DFT results

Formula; Case; Theory; Remark; Result
Ta₃B₂(100) (P4/mbm)/TiO₂(110) (P4₂/mnm) interface; -; r2SCAN+rVV10 with HSE06 band edges; this method failed a lab check: a barrier's change between two metals on one substrate; "n-SBH 0.470 eV; p-SBH 2.90 eV"
P63/mmc V2AlC(0001) on Fd-3m Mg2GeO4(111); -; r2SCAN+rVV10; -; "shortest distance across the interface 1.94 Å; interfacial dipole shift -1.30 eV"
C49 HfSi₂; partner: Al(111), face: (0 0 1); r2SCAN meta-GGA; -; "work of adhesion Wad on Al(111) (r2SCAN) 1.68 J/m²; wetting ratio Wad/2γ with Al(111) (r²SCAN) 0.89; r2SCAN interface energy with Al(111) 0.80 J/m²"
InSb/InAs₁₋ₓSbₓ (x = 0.5625) heterojunction, (001) orientation, at the in-plane lattice constant of InAs₀.₅Sb₀.₅; -; HSE06+SOC; a layer has next to no gap; "CBM of the second layer relative to the first layer -0.418 eV; VBM of the first layer relative to the second layer 0.319 eV; calculated Eg(first layer) 0.117 eV; calculated Eg(second layer) 0.0178 eV"
R-3m NaTlO2(10-14) on C2/m In2Ge2O7(010); -; r2SCAN+rVV10; -; "work per unit area to separate the interface into two free surfaces 1.19 J/m²; shortest distance across the interface 2.11 Å; interfacial dipole shift -1.33 eV"
NbSb₂(20-1) (C2/m) on BaMoO₄(101) (I4₁/a); -; r2SCAN+rVV10; -; "shortest distance across the interface 3.37 Å; interfacial dipole shift 0.917 eV"
TaGe₂(0001) (P6₂22) on CuI(0001)A (P6₃mc); -; r2SCAN+rVV10; this method failed a lab check: work of separation; work per unit area to separate the interface into two free surfaces 1.01 J/m²
WO₃(001) (P4/nmm) deposited on HfZrO₄(001) (P-1) [baddeleyite (001)]; -; r2SCAN+rVV10 with HSE06 band edges; -; "VBM of the film relative to the substrate -0.752 eV; CBM of the film relative to the substrate -4.46 eV"
Fm-3m Al(100) on Fm-3m SrO(100), fit 2; -; r2SCAN+rVV10 with HSE06 band edges; this method failed a lab check: a barrier's change between two metals on one substrate; "n-SBH 1.45 eV; p-SBH 3.32 eV"
Fm-3m Rb2Se(111) on R-3m LiCoO2(0001); -; r2SCAN+rVV10; -; "work per unit area to separate the interface into two free surfaces 0.911 J/m²; shortest distance across the interface 2.75 Å; interfacial dipole shift -0.338 eV"
K₂PdCl₄(201) (P4/mmm) deposited on RbH(110) (Fm-3m), lattice match 2; -; r2SCAN+rVV10 with HSE06 band edges; -; "VBM of the film relative to the substrate -2.31 eV; CBM of the film relative to the substrate -3.17 eV"
Pd₅B₂(100) (C2/c) on Hf₃AlN(001) (Cmcm); -; r2SCAN+rVV10; -; "work per unit area to separate the interface into two free surfaces 3.98 J/m²; shortest distance across the interface 2.47 Å; contact potential across the interface 0.759 eV"
Cu₂CdSiTe₄(001) (I-42m) deposited on BaZrO₃(100) (Pm-3m); -; r2SCAN+rVV10 with HSE06 band edges; -; "VBM of the film relative to the substrate 1.98 eV; CBM of the film relative to the substrate -1.56 eV"
Fm-3m Pt(100) on Pnma NiSi(001), fit 4; -; r2SCAN+rVV10; -; "work per unit area to separate the interface into two free surfaces 4.90 J/m²; shortest distance across the interface 2.27 Å; contact potential across the interface 1.22 eV"
Sr₀.₅Pb₀.₅Zr₀.₇₅Hf₀.₂₅O₃/KTaₓNb₁₋ₓO₃ (x = 0.5) heterojunction, (001) orientation, at the in-plane lattice constant of KTa₀.₅Nb₀.₅O₃; -; a dielectric-dependent hybrid+SOC; -; "VBM of the first layer relative to the second layer 0.923 eV; calculated Eg(first layer) 3.96 eV; calculated Eg(second layer) 3.29 eV"
YGe(001) (Cmcm) on Ca₃WO₆(10-1) (P2₁/c); -; r2SCAN+rVV10; this method failed a lab check: work of separation; work per unit area to separate the interface into two free surfaces 1.46 J/m²